Simulation summary

Compound & Space group & Case & Method & Remark & Result \\
\hline
Ge2SiN4 & R3m & Cr substituting for Ge (4-fold site), 1 in 8 & HSEsol & - & calculated max. energy gap near E$_{F}$ 2.024 eV; calculated ε(lowest unoccupied) − ε(highest occupied) 2.024 eV; net spin magnetisation per cell 2 Bohr magnetons; maximum local spin moment 1.959 Bohr magnetons \\
Au$_{2}$Y$_{3}$ & - & (100)-oriented film, thickness of about 8 Å, with substitution of the outermost Au by Pt & r2SCAN & - & average DOS within approximately ±0.2 eV of the Fermi level 0.973 states/eV per atom \\
1T-S$_{2}$Ti & P$\bar{3}$m1 & neutral interstitial sulfur ($\mathrm{S_{i}}$), +1.5% biaxial (0001) strain, 27-atom supercell, S-rich conditions & PBE+D3(BJ) & - & formation energy E$_{f}$ 1.65 eV \\
CdPb$_{3}$S$_{2}$Te$_{2}$ & C2/m & - & r2SCAN & - & a 7.532 angstrom; unit-cell parameter b 4.352 angstrom; unit cell dimension c 14.34 angstrom; volumetric mass density 7.562 g/cm3; ⟨d$_{NN}$⟩ 3.010 angstrom; S–neighbour distance averaged over the 6 closest atoms 3.007 angstrom \\
Al$_{2}$GaInN$_{4}$ & P$\bar{4}$2m & zinc dopant on a gallium site (ZnGa), 1-in-4 doping, with +1% equibiaxial strain parallel to (001) & PET-OMat-S (machine-learned potential) & - & ΔE$_{sub}$ 1.71 eV \\
Nb$_{3}$Si$_{6}$Ti$_{7}$ & P$\bar{6}$2m & hafnium dopant on a titanium site (HfTi) (15-fold site), 1 out of 14 & WC & doubtful: it includes the strain energy of another functional's geometry & ΔE$_{sub}$ -0.17 eV \\
Bi$_{2}$I$_{2}$MnP$_{2}$ & R$\bar{3}$m & - & LDA & doubtful & average DOS within approximately ±0.2 eV of the Fermi level 0.197 states/eV per atom; degree of spin polarisation around E$_{F}$ -16.53 % \\
In2CO & P3m1 & (11-20) surface, 7.4 Å film & revPBE+D3(BJ) & - & ionisation energy 4.77 eV \\
Al$_{2}$InSb$_{3}$ & P3m1 & - & PBE+D3(BJ) & - & calculated max. energy gap near E$_{F}$ 0.866 eV; calculated ε(lowest unoccupied) − ε(highest occupied) 0.866 eV \\
Fe2P-type Pd$_{2}$Si & - & aluminum dopant on a silicon site (AlSi) (site 2 of 2), 16.7% Al doping & r2SCAN & - & average DOS within approximately ±0.4 eV of the Fermi level 0.283 states/eV per atom \\
cubic perovskite HfO$_{3}$Sr & - & bismuth dopant on a hafnium site (BiHf), 1 out of 8 & PBE & doubtful & net spin magnetisation per cell 0.407 Bohr magnetons; maximum local spin moment 0.060 Bohr magnetons \\
HfSSe & P3m1 & sheet, 5 layers & LDA & - & calculated E$_{gap}$ 0.40 eV \\
SrCa & Pm-3m & - & PBEsol+D3 & - & calculated E$_{gap}$ 0.00 eV \\
SeTe$_{4}$Zn$_{5}$ & Imm2 & - & PET-OMat-S (machine-learned potential) & - & V/N 28.3 Å³/atom \\
GaInSe$_{2}$ & Pm & - & SevenNet-l3i5+D3(BJ) (machine-learned potential) & - & lowest zone-center optical phonon frequency (negative if imaginary) 33.75 cm-1 \\
Ge$_{3}$Si$_{2}$Sn & P3m1 & - & PET-OMat-S (machine-learned potential) & - & elastic tensor component C$_{44}$ 35.00 GPa; Poisson's ratio ν$_{H}$ in the Hill approximation 0.231; Vickers hardness (empirical model) 5.867 GPa; longitudinal sound speed in the polycrystalline material 4.995 km/s; isotropic aggregate V$_{S}$ 2.956 km/s; θ$_{D}$ from the mean sound velocity 335.9 K \\